Simulation summary

compound; case; functional; remark; thermodynamic threshold energy at 0 K [eV]
the gas-phase dissociative ionization e⁻ + NFCl2 → NFCl⁺ + Cl + 2 e⁻; -; ωB97M-V//ωB97X-D3(BJ); not checked against measurements; 12.17
gas-phase dissociative electron attachment e⁻ + SiCpMe3 → SiMe3 + Cp⁻; -; r2SCAN-D4//ωB97X-D3(BJ); not checked against measurements; 1.27
electron-attachment-induced cleavage of vapor-phase CHF2CF2CH2F into neutral CHF2CFCH2F and the atomic fluorine anion; parent molecule: 1,1,2,2,3-pentafluoropropane; PBE0-D3(BJ)//ωB97X-D3(BJ); not checked against measurements; 1.62
gas-phase dissociative ionization e⁻ + AlMeBr2 → AlMeBr + Br⁺ + 2 e⁻; -; B2GP-PLYP-D3(BJ)//ωB97X-D3(BJ); not checked against measurements; 16.00
the gas-phase dissociative electron attachment e⁻ + SnMe3(OPh) → SnMe2(OPh) + CH3⁻; -; B2GP-PLYP-D3(BJ)//ωB97X-D3(BJ); not checked against measurements; 2.92
electron-induced heterolysis Ru(CO)3(PF3) → Ru(CO)3⁺ + PF3⁻ in the gas phase; -; ωB97M-V//ωB97X-D3(BJ); not checked against measurements; 9.21
electron-attachment-induced cleavage of vapor-phase OCH2CF3 into neutral CF3CHO and the atomic hydrogen anion; parent molecule: 2,2,2-trifluoroethoxyl radical; B2GP-PLYP-D3(BJ)//ωB97X-D3(BJ); not checked against measurements; 0.45
formation of the SiCl2I⁺/I⁻ ion pair in electron collisions with free SiCl2I2 molecules; -; CCSD(T)//ωB97X-D3(BJ); not checked against measurements; 7.58
the gas-phase dissociative ionization e⁻ + SeF6 → SeF5⁺ + F + 2 e⁻; -; CCSD(T)//ωB97X-D3(BJ); not checked against measurements; 14.53
SiCl2(NSi2H6)⁻ formation by electron attachment to gas-phase SiCl3(NSi2H6) with loss of a neutral chlorine atom; -; B2GP-PLYP-D3(BJ)//ωB97X-D3(BJ); not checked against measurements; 2.16
the gas-phase dissociative electron attachment e⁻ + ZrH2F2 → ZrH2F⁻ + F; -; PBE0-D3(BJ)//ωB97X-D3(BJ); "not checked against measurements; a ground state's spin is unsure"; 5.95
electron-attachment-induced cleavage of vapor-phase WCl5(SH) into neutral WCl4(SH) and the atomic chlorine anion; -; PBE0-D3(BJ)//ωB97X-D3(BJ); not checked against measurements; -1.67
the gas-phase dissociative ionization e⁻ + GeH2(OMe) → GeH(OMe) + H⁺ + 2 e⁻; -; PBE0-D3(BJ)//ωB97X-D3(BJ); not checked against measurements; 15.41
the gas-phase dissociative ionization e⁻ + WF2(OH) → WF2⁺ + OH + 2 e⁻; -; PBE0-D3(BJ)//ωB97X-D3(BJ); "not checked against measurements; a ground state's spin is unsure"; 12.87
gas-phase dissociative ionization e⁻ + Si(nPr)Cl → SiCl + nPr⁺ (rearranged) + 2 e⁻; -; r2SCAN-D4//ωB97X-D3(BJ); not checked against measurements; 9.95
gas-phase dissociative electron attachment e⁻ + AlMe3(NCMe) → AlMe2(NCMe) + CH3⁻; NCMe: acetonitrile; CCSD(T)//ωB97X-D3(BJ); not checked against measurements; 3.19
the gas-phase dissociative ionization e⁻ + TiI4 → TiI3 + I⁺ + 2 e⁻; -; CCSD(T)//ωB97X-D3(BJ); "not checked against measurements; some of this molecule's thresholds have a large triples correction; includes a large, rough spin-orbit shift"; 12.87
reaction Ni(CO)3(NH3)(g) + e⁻ → Ni(CO)3(g) + NH3⁺(g) + 2e⁻; -; B2GP-PLYP-D3(BJ)//ωB97X-D3(BJ); not checked against measurements; 11.09
dissociative electron capture by gaseous RuF(CO)3 to form the RuF(CO)2⁻ anion and neutral CO; -; ωB97M-V//ωB97X-D3(BJ); "not checked against measurements; unsure, as CCSD(T) disagrees"; -1.32
reaction Si2H5(g) + e⁻ → SiH2(g) + SiH3⁺(g) + 2e⁻; -; B2GP-PLYP-D3(BJ)//ωB97X-D3(BJ); not checked against measurements; 10.48
gas-phase dissociative ionization e⁻ + GaCl2(OMe) → GaCl2 + OCH3⁺ (rearranged) + 2 e⁻; -; CCSD(T)//ωB97X-D3(BJ); not checked against measurements; 10.95
Pd⁻ production from gas-phase PdS by electron attachment with S atom loss; -; CCSD(T)//ωB97X-D3(BJ); not checked against measurements; 2.13
the gas-phase ion-pair formation e⁻ + nPrNH2 → C2H5⁻ + CH2NH2⁺ + e⁻; parent molecule: propylamine; B2GP-PLYP-D3(BJ)//ωB97X-D3(BJ); not checked against measurements; 9.90
gas-phase reaction e + YH → Y⁺ + H + 2e; -; ωB97M-V//ωB97X-D3(BJ); "not checked against measurements; a ground state's spin is unsure; spin-contaminated"; 8.97